Computed values

HISS predicts that Ge on Si's site near the interface of SiO2 on Si0.75Ge0.25(001) strained to Si (1.8 Å into the amorphous SiO2 from interface 2, at a site bonded to 4 O) (remark: one site in one model; shallow levels aren't counted) has a charge state with the lowest formation energy at every Fermi level in the Si0.75Ge0.25 gap of 0.00 e.